TASK gives interstitial H near the polar-face SiO$_{2}$/4H-SiC interfaces, model 3 (1.4 Å into the amorphous SiO2 from interface 1, the Si face, (0001), of 4H-SiC against SiO2, bonded to 1 C at charge +1, bonded to 1 C at charge -1) (remark: one site in one model; its rebonding leaves an atom further out short of a bond; the same calculation in HSE06 missed its lab check) a trap energy E$_{T}$ − E$_{V}$ for the +1/0 transition, with E$_{V}$ of 4H-SiC of 1.45 eV and a trap energy E$_{T}$ − E$_{V}$ for the 0/-1 transition, with E$_{V}$ of 4H-SiC of 2.14 eV.
HSE06 gives an O vacancy with added H near the Al$_{2}$O$_{3}$/4H-SiC(0001) interface (0.8 Å into the amorphous Al2O3 from interface 1, the Si face, (0001), of 4H-SiC against Al2O3) (remark: one site in one model; one charge is only metastable; the passivant doesn't stay bonded at the defect; this method missed its lab check) a trap energy E$_{T}$ − E$_{V}$ for the +2/+1 transition, with E$_{V}$ of 4H-SiC of -0.29 eV.